Calculated properties

When CoSnTh in P-62m, hexagonal is calculated with isotropic Eliashberg theory in PBEsol, the superconducting temperature by isotropic Eliashberg theory is 0.0 K.

We ran isotropic Eliashberg theory in PBEsol on calcium nickel nitride in P42/mmc, tetragonal and found that its superconducting temperature by isotropic Eliashberg theory is 0.0 K.

We ran isotropic Eliashberg theory in PBEsol on MnRu2 in Cmcm, orthorhombic and found that its superconducting temperature by isotropic Eliashberg theory is 2.3 K.

We ran isotropic Eliashberg theory in PBEsol on LaCoC in P42/mmc and found that its superconducting temperature by isotropic Eliashberg theory is 0.0 K.

We ran isotropic Eliashberg theory in PBEsol on AlMn3Ti2 in P63/mmc, hexagonal and found that its superconducting temperature by isotropic Eliashberg theory is 0.3 K.